First-principles data

crystal  symmetry  system  method  result
triclinic MgNiIn₄Al₄F₃₀  P1̄  nonmagnetic calculation  r2SCAN+rVV10  formation energy -3.20 eV atom⁻¹
orthorhombic strontium zirconium fluoride (Sr₅Zr₃F₂₂)  P2₁2₁2  -  r2SCAN meta-GGA  bulk modulus B 79 GPa
monoclinic Zr-Pt-Al compound ZrPt₅Al  C2/m  (711̄) surface  r2SCAN meta-GGA  surface energy 1.81 J/m^2
monoclinic sodium calcium niobium oxide (NaCa₅Nb₆O₁₉)  P2₁  -  r2SCAN meta-GGA  formation energy -3.06 eV atom⁻¹
orthorhombic thallium zirconium oxide (Tl₂ZrO₅)  Pnma  -  HSE06 hybrid DFT  theoretical minimum direct energy gap 1.72 eV; theoretical E_g (with SOC) 1.53 eV
tetragonal Y-Mg-Ni compound Y₂MgNi₂  P4/mbm  (110) surface  RPBE  RPBE E_ads(N₂, molecular) -1.26 eV
tetragonal copper selenide (Cu₂Se)  P4₃2₁2  -  DFT (PBEsol)  bulk modulus B 93 GPa
tetragonal Sc-Zr-Pd compound Sc₃Zr₄Pd₄  I4/mmm  -  r2SCAN meta-GGA  volume per atom 19.7 Å³/atom
monoclinic Ag₂ZnGeSe₂S₂  C2  -  r2SCAN meta-GGA  density ρ 5.19 g cm⁻³; E_coh 3.19 eV atom⁻¹
tetragonal Sc₂GeSe  P4/nmm  -  r2SCAN meta-GGA  theoretical energy gap 0.00 eV
trigonal strontium iridium oxide (Sr₅Ir₂O₉)  P321  -  r2SCAN meta-GGA  magnetic moment 0.00 μB per atom
monoclinic Ge₃Mo₂O₁₂  C2/c  -  r2SCAN+rVV10  shear modulus μ 48 GPa; Young's modulus E 123 GPa
trigonal MgAlSbTe  P3m1  -  r2SCAN+rVV10  bulk modulus B 47 GPa
triclinic CsAgHg₂Si₂Te₆  P1̄  -  r2SCAN+rVV10  E_hull (compound itself excluded from the hull) 12 meV atom⁻¹
tetragonal W-Pd compound WPd₂  I4/mmm  -  r2SCAN meta-GGA  magnetic moment 0.00 μB per atom
orthorhombic magnesium zinc oxide (MgZnO₂)  Pna2₁  -  r2SCAN+rVV10  volume per atom 11.7 Å³/atom